Computed values

r²SCAN predicts that In$_{3}$Co$_{3}$Ni$_{2}$ (P$\bar{6}$2m) has a formation enthalpy of 0.14 eV atom⁻¹.

PBEsol+D3(BJ) gives CdHg3Mg4S2Se6 (Cm) (+2% uniaxial strain along [010], other dimensions held) an electron effective mass of 0.08 m₀.

PET-OMAD-S (machine-learned potential) gives SnPdHf$_{6}$ (P3) a B$_{0}$ of 114 GPa.

r2SCAN-L predicts that Mg3Lu4Ga (P4/mmm) has a formation enthalpy of -0.19 eV atom⁻¹.